surface reaction *HF → *F + *H on the Rh(111) surface already carrying 13.9 fluorine atoms per nm², 1.01 nm² cell; rev-vdW-DF2 (remark: this method missed its lab check on clean surfaces' barriers; an adsorbed atom has sunk below the surface; the products may have a lower form, or attract; the top lies below the separated reactants or products); reverse barrier height, Eb,rev, from products at infinite separation on the surface: -0.07 eV
gas-phase dissociative electron attachment e⁻ + GePhCl3 → GeCl3 + Ph⁻; B2GP-PLYP-D3(BJ)//ωB97X-D3(BJ) (remark: not checked against measurements); Eth (thermochemical, 0 K): 2.80 eV
amorphous phase of InGaZnO4 (3 K/ps quench), O atom (neighbours Ga at 1.81 Å (which has 3 O), Zn at 1.89 Å (4 O), In at 2.16 Å (6 O); 2.97 Å from the defect) at an O vacancy (charge +1; the missing O was bonded to 1 In, 1 Ga and 2 Zn; nearest metals Ga at 1.8 Å, Zn at 2.1 Å, Zn at 2.5 Å, In at 2.6 Å and Ga at 3.5 Å); LAK on r2SCAN geometries (remark: a learned potential made the glass; it may ionize in a larger cell; this form is never the stable one in HSE06); atomic s spin population ρs in the PAW sphere: 0.005 electrons; on-site p spin magnetisation within the PAW radius: 0.047 electrons
amorphous Si3N4 with 4.3 NH2 and 4.3 NH per nm², reaction N-H* + Si3H8 → N-SiH2(SiH3)* + SiH4, 1.16 nm² cell, gas at 10 Pa; transition-state theory on ωB97M-V//r2SCAN+rVV10 (remark: r2SCAN+rVV10 missed its lab check on sticking probabilities; its edge-sharing tetrahedra may be unusually reactive; one patch of a glass that a learned potential made; other bonds change too; the saddle may be that of another motion; the slab has a lower form); Arrhenius activation energy for reaction from the adsorbed state (250 °C): 1.18 eV; log10[k(250 °C)/s⁻¹] for the adsorbed precursor state reacting: 1.2; log10 of the back-reaction rate constant in s⁻¹ at 250 °C: -5.5; log10 γ (γ = reaction probability per collision) at 250 °C: -10.2
fluorinated α-Al2O3(0001), with 15.3 F per nm², ligand transfer F* + Hacac → acac* + HF, which hands acac to a top Al atom (originally bonded to 3 O and 3 F), 1.37 nm² cell; rev-vdW-DF2//r2SCAN+rVV10 (remark: r2SCAN+rVV10 missed its lab check on barriers; a higher saddle may lie on the way; a lower path may exist; a surface atom is also pulled from its site; the saddle may be that of another motion); activation energy from the adsorbed state: 1.91 eV; transition state energy with respect to the separated reactants: 1.51 eV; transition-state energy relative to the adsorbed products: 0.02 eV
gas-phase abstraction Ta((CH3)3CN)(N(CH3)2)3 + H → Ta(CH3C(CH2)(CH3)N)(N(CH3)2)3 + H2; PW6B95-D3(BJ)//ωB97X-D3(BJ) (remark: the same calculation in ωB97M-V missed its lab check on activation energies); activation enthalpy ΔH‡ at 298 K for the doublet pathway from isolated reactants: 32.9 kJ mol⁻¹
amorphous SiO2 with 4.1 OH/nm², band of the Hf-Cl stretch of Cl bonded to Hf (mixed with the torsion of OH bonded to Si; one mode per cell) at the reacting site after the step O-H* + HfCl4 → O-HfCl3* + HCl, 1.5 nm² cell; PBEsol (remark: one small patch, and a learned potential made the glass; the product may have lower forms); mean length of the bonds involved in the stretch: 2.300 Å
gaseous FeF2(CO)4⁺, sextet, cation of: tetracarbonyldifluoroiron; ωB97X-D3(BJ) (remark: a ground state's spin is unsure); center–ligand internuclear distance R(Fe–F): 1.756 Å; shortest Fe–C bond length (central atom to ligand): 2.329 Å; longest Fe–C distance from the central atom to a ligand: 2.440 Å; C-Fe-C bond angle (min.): 82 degrees; ∠(C–Fe–C)_max: 174 degrees; narrowest C–Fe–F angle: 82 degrees
H abstraction from Ru(acac)3* by the Ru(10-11) surface to form Ru(CH3C(O)CHC(CH2)O)(acac)2* and H*, acac: acetylacetonate; rev-vdW-DF2 (remark: this method missed its lab check; close to its periodic image, so may depend on the cell's size; the barrier may be far too high, as the path may not begin at the reactant's lowest pose); energy barrier for the surface reaction from the adsorbed initial state: 0.48 eV
gas-phase reaction AlH2(acac) → AlH(CH3C(O)CHC(CH2)O) + H2, acac: acetylacetonate; transition-state theory on CCSD(T)//PBE0-D3(BJ) with Lindemann falloff (remark: the same calculation in ωB97M-V missed its lab check on main-group rates); log10 of the rate coefficient in s⁻¹ at 300 °C with N2 as bath gas at 100 Pa: -5.3
Si(100)-(2×1) with every dimer capped by one NH2 and one H, the NH2 groups aligned on one side of the row, Si atom (in C3H9Si; bonded to 3 C, and to N of the surface) of the adsorbed product of the step N-H* + SiMe3(NMe2) → N-SiMe3* + HNMe2, coverage 0.85 per nm²; PBEsol ΔSCF on r2SCAN+rVV10 geometries (remark: not checked against measurements; the product may have lower forms); Si 2p3/2 XPS chemical shift vs. Si bonded to N and 3 C in gas-phase DMATMS: -1.11 eV
AlCl2I* on Al-terminated Al3Ti(110); rev-vdW-DF2; nearest surface Ti distance from adsorbate Al: 2.71 Å; nearest-neighbour distance from adsorbate Al to surface Al: 2.92 Å; nearest surface Al distance from adsorbate Cl: 2.38 Å; intra-adsorbate Al–Cl bond length: 2.37 Å; intra-adsorbate Al–I bond length: 2.59 Å